Fe8Mn3Pt2Ni3 (space group Amm2, orthorhombic); SevenNet-0 (machine-learned potential) (remark: doubtful: it relaxed to a cell whose proportions differ from the given one's by over 8%; without LO-TO splitting); highest-frequency Γ mode without LO–TO splitting 301 1/cm